Calculated properties

BLYP run on GaPtZrLi (F-43m), neutral gallium on the zirconium site, 32-atom cell, from the pure elements (remark: doubtful: it includes the strain energy of another functional's geometry) finished: formation energy E_f = 1.72 eV
hybrid DFT (HSE06) run on Hg3Cd4S6Se (R3m), neutral sulfur vacancy (site 6 of 6), 42-atom cell, from the pure elements (remark: doubtful: it includes the strain energy of another functional's geometry) finished: formation energy E_f = 2.14 eV